Simulation summary

HSE gives In5Ta5O4(CN2)F20 [P4mm] (remark: without LO-TO splitting) a highest optical phonon frequency at Γ of 2266 1/cm.